Compound  Space group  System  Functional  Remark  Result
scandium sulfide (Sc5S7)  C2/m, monoclinic  -  r²SCAN  -  formation energy per atom -2.16 eV per atom
Rb2AlH4F  P4/mmm  -  AFQMC on cohesion (against r2SCAN)  -  change in cohesive energy on going from DFT to auxiliary-field QMC 0.01 eV per atom
L12 TaCo3  Pm-3m, cubic  reaction: uptake_S  the RPA on a reaction (on r2SCAN's orbitals)  -  energy released on reaction with solid S (RPA) 1.68 eV per S atom
InVO4  Cmcm  -  derived from DFT (r2SCAN)  -  r²SCAN bandgap before the G₀W₀ correction 3.60 eV
SrPd2In  Pnma  -  r²SCAN  -  net magnetization 0.00 Bohr magnetons per atom
strontium tin sulfide (SrSn3S4)  Pm, monoclinic  -  HSE06  -  computed E_gap 1.18 eV
Mg2AsN3  Cmc21, orthorhombic  -  derived from diffusion Monte Carlo on cohesion (with LDA's fixed nodes) and from the RPA on formation and cohesion (on r2SCAN's orbitals)  -  RPA underestimation of the cohesive energy 0.15 eV per atom
Sr2VO(PO4)2  Cc  -  r2SCAN+U  the magnetic order is undecided  net magnetization 0.07 Bohr magnetons per atom